DFT results

Crystal & Case & Functional & Remark & Mg 2p3/2 binding energy (referenced to the vacuum level of the adsorbate-free surface, calibrated to one measured line) [eV] \\
\hline
amorphous Al₂O₃ with a surface fluorine density of 7.2 nm⁻² & Mg atom (bonded to 6 C, and to 2 F of the surface) of intact adsorbed MgCp2, coverage = 0.90/nm2 & r²SCAN ΔSCF on r²SCAN+rVV10 geometries & its lab check passed, but had no case like this; one small patch, and a learned potential made the glass; the surface is metastable, as it has a lower form; partly dissociated, with a bond stretched by over 18%; its calibration, in a metal, may not carry over; a bond of the surface opens & 57.57 \\